DFT results

m-hafnium oxide, $\mathrm{La_{Hf}}$-$\mathrm{Li_{i}}$ complex, charge +1, spin 1/2, about C1 symmetry, nucleus: Hf with 7 O at 2.03 to 2.73 Å and 1 Li at 2.58 Å, 2.73 Å from the atom with the most spin | PBEsol on HSE06 geometries (remark: the isotropic part lacks core polarization) | Hf-177 isotropic HFCC: -9.16 MHz | ¹⁷⁷Hf dipolar HFC A$_{dip}$ (A∥ = A$_{iso}$ + 2A_dip): -0.20 MHz